Simulation summary

Task: estimate the r²SCAN+rVV10 result for polar o-Hf0.5Zr0.5O2 co-doped with cation-site Y (6.25%) and anion-site H (3.12%) (unstressed, disorder represented by a single Hf15Zr15Y2O62H2 quasirandom cell).
Answer: average dynamical charge of Y, Born (transverse) 3.90 e, average dynamical charge of Hf, Born (transverse) 5.22 e, average dynamical charge of Zr, Born (transverse) 5.29 e, average dynamical charge of O, Born (transverse) -2.64 e and average dynamical charge of H, Born (transverse) -0.95 e